Computed values

At the r2SCAN+rVV10 level, an N atom (bonded to 2 C and Hf, and to Pt of the surface; one of 2 alike) of intact adsorbed Hf(NMe2)4 on bare Pt(111) (coverage 0.94 per nm²) shows a N-C bond distance of 1.47 angstrom, a N-Hf bond distance of 2.34 angstrom, a distance from adsorbate N to the bonded surface Pt atom of 2.09 angstrom and a Δz above the uppermost heavy atom of the adsorbate-free surface of 2.3 angstrom.